First-principles data

Q: What does SCAN+rVV10 give for the (10-11) surface of rhombohedral lithium calcium silver arsenide (Li2CaAg2As2) [#166] (7.5 Å film) (remark: doubtful: it includes the strain energy of another functional's geometry)?
A: The surface energy σ is 0.98 J/m2.

Q: What does PBEsol give for the (11-20) surface of rhombohedral AsCTi2 [#166] (9.5 Å film)?
A: The surface energy σ is 2.09 J/m2.

Task: estimate the r2SCAN result for the (010) surface of Ti3In2Se6 [C2/m] (10.6 Å film).
Answer: surface energy σ 0.53 J/m2

Q: What does BLYP give for the (1 0 0) surface of orthorhombic AsCaMgSbSr [#36] (6.7 Å film) (remark: doubtful: it includes the strain energy of another functional's geometry)?
A: The surface energy σ is 0.73 J/m2.

Q: What does HSE06 give for the (1 0 1) surface of tetragonal Ca-Pt-Ga-Sn compound CaPt2GaSn [#129] (7.9 Å film) (remark: doubtful: it includes the strain energy of another functional's geometry)?
A: The surface energy σ is 0.90 J/m2.

Task: estimate the MACE-MPA-0 (machine-learned potential) result for the (1 0 0) surface of orthorhombic BCU [#63] (7.2 Å film).
Answer: surface energy σ 2.50 J/m2

Task: estimate the LDA result for the (1 1 0) surface of tetragonal Mg-Sc-Co compound MgSc2Co [#123] (8.8 Å film) (remark: doubtful: it includes the strain energy of another functional's geometry).
Answer: surface energy σ 1.26 J/m2

Q: What does r2SCAN give for the (1 1 0) surface of tetragonal ordered ZrIn0.5Al0.5 [#123] (6.5 Å film)?
A: The surface energy σ is 1.49 J/m2.

Task: estimate the HSE06 result for the (1 0 0) surface of tetragonal Ni6SbTe2 [#107] (5.6 Å film) (remark: doubtful: it includes the strain energy of another functional's geometry).
Answer: surface energy σ 1.10 J/m2

Task: estimate the rev-vdW-DF2 result for the (0 0 1) surface of orthorhombic GeNi [#62] (11.5 Å film) (remark: doubtful: it includes the strain energy of another functional's geometry).
Answer: surface energy σ 1.64 J/m2

Q: What does HSE06 give for the (0 1 0) surface of orthorhombic Ca-Ni-Al compound CaNiAl [#57] (7.5 Å film) (remark: doubtful: it includes the strain energy of another functional's geometry)?
A: The surface energy σ is 1.32 J/m2.

Q: What does PET-OMat-S (machine-learned potential) give for the (11-20) surface of CsMnInCl6 [P312] (13.1 Å film)?
A: The surface energy σ is 0.11 J/m2.